Simulation summary

Pd$_{5}$In (R32) was studied in DFT (PBEsol), where its lowest q = 0 optical phonon frequency ν$_{opt}$ (minus sign if imaginary) equals 81.42 1/cm.
Ca$_{3}$W$_{2}$N$_{6}$ (I4/mmm) (-3.6% isotropic strain within the (001) plane) was studied in DFT (r2SCAN), where its out-of-plane strain ε$_{⊥}$ for the (001) orientation equals 3.230 %.
Within hybrid DFT (HSE06), Mg$_{2}$ZnIn (Cmmm) (remark: doubtful: it includes the strain energy of another functional's geometry) is found to have a formation enthalpy of -0.05 eV atom⁻¹.
MgPt$_{2}$In (I4/mmm) (-3% isotropic strain within the (001) plane) was studied in DFT (r2SCAN), where its computed electronic band gap equals 0.00 eV.